Calculated properties

Formula  System  Functional  Shortest bond length from As to Cl [Å]  Longest bond length from As to Cl [Å]
[AsCl₄]⁻ anion in water  distorted seesaw, singlet  B3LYP-D4/C-PCM with no outer waters  2.253  2.516